Calculated properties

optB88-vdW//rev-vdW-DF2 gives the reaction Ru(acac)3* + O* → Ru(acac)2* + CH3C(O)2CHC(CH3)O* on Ru(0001) (acac: acetylacetonate) (remark: this method puts whole depositions too far uphill; an adsorbed state has a lower form, perhaps behind a barrier) a Δ<sub>r</sub>E for separately adsorbed species of -0.48 eV.
optB88-vdW//r²SCAN+rVV10 gives the reaction MoO2Cl* + H2 → (MoO2Cl·H2)* (with its H-H bond parted) on hydroxylated monoclinic ZrO2(-111), with 4.5 bridging OH per nm², carrying the product of O-H* + MoO2Cl2 → O-MoO2Cl* + HCl (simulation cell cross-section 1.33 nm²) (remark: not checked against measurements; the precursor's own reaction is doubtful) an activation barrier from the adsorbed state of 1.92 eV and a ΔE<sub>TS</sub> (vs. separated reactants) of 1.74 eV.
r²SCAN+rVV10 gives wurtzite AlN with 8.33% Mg and 8.33% Hf on the cation sublattice ((0001) film, biaxial strain ε = -2%, one quasi-random cation arrangement in an Al<sub>40</sub>Mg<sub>4</sub>Hf<sub>4</sub>N<sub>48</sub> cell) (remark: this method missed its lab check) a piezoelectric coupling coefficient k<sub>t</sub>^2 of 6.3 %.
transition-state theory on optB88-vdW//r²SCAN+rVV10 (no better than guessing on published processes) predicts that the initial uptake of (cyclopentadienyl)trimethoxohafnium after the inhibitor acetylacetone (enol) (100 Pa; a full layer wherever it stays) on bare tungsten(110) versus amorphous SiO<sub>2</sub>, OH coverage 4.1 nm⁻² (precursor supplied at 10 Pa) (remark: r2SCAN+rVV10 missed its lab check on sticking probabilities; first steps on ideal surfaces, not a film's selectivity; one patch of a glass that a learned potential made; the slab has a lower form; this approach missed its lab check on selectivity; uptake on W(110) is rough) has a log10 of the uptake rate ratio of W(110) to SiO<sub>2</sub> at 150 °C of -19.1, a log10 of the uptake rate ratio of W(110) to SiO<sub>2</sub> at 250 °C of -17.6 and a log10 of the uptake rate ratio of W(110) to SiO<sub>2</sub> at 350 °C of -16.5.
ωB97M-V//ωB97X-D3(BJ) predicts that the gas-phase ion-pair formation e⁻ + MoCpBr → MoCp⁺ + Br⁻ + e⁻ (remark: not checked against measurements) has a thermodynamic energy threshold E<sub>thr</sub> at 0 K of 7.13 eV.
DFT (r2SCAN) predicts that the recoil ejection of Br from the surface of initially bare monoclinic HfO2(-111), then modified (O replaced by 2 Br: 3.1 per nm²) (Br knocked outward at 0° to the surface normal, no atom higher, 1 Br-Hf bond to the substrate, 1.31 nm² supercell at 0 K) has a pre-recoil Br–Hf bond distance between the kicked species and the surface of 2.57 Å, an atoms-in-molecules (AIM) charge on the kicked Br before the impulse of -0.64 e and a mean Bader charge ⟨q_Hf⟩ of its bonding partners before the recoil of 2.58 e.
DFT (r2SCAN) predicts that S substitutionals on Si sites at the (011) TB in C54 TiSi<sub>2</sub> (3.53 solute atoms nm⁻², cell setting with a shortest and c longest) (remark: the solute's site lies off the boundary plane) has a minimum S–Ti separation of 2.46 Å, a minimum S–Si separation of 2.58 Å, a Bader partial charge on the S solute of -1.14 e and an expansion normal to the boundary relative to the clean boundary of 0.00 Å.
r²SCAN+rVV10 gives interstitial K in α-molybdenum trioxide (Pnma) (remark: this charge state isn't settled) a shortest K–O bond length, q = 0 of 2.27 Å.